crystal; space group; system; functional; remark; result
Cr3Si (trichromium silicide); Fm-3m; (110)-oriented surface, film thickness 8.0 Å; PET-OMat-S (machine-learned potential); -; surface energy 2.2 J/m²
Ir (iridium); -; neutral Ir self-interstitial, 27-atom supercell, elemental reference states; GFN1-xTB (tight binding); -; formation energy 4.9 eV
Y2TaNbO8; P1; -; DFT (PBE); doubtful: it includes the strain energy of another functional's geometry; formation energy -3.1 eV per atom
(11-20) GeSi5 surface; P3m1; 7.8 Å thick hydrogen-passivated film; r2SCAN meta-GGA; -; electron affinity 3.4 eV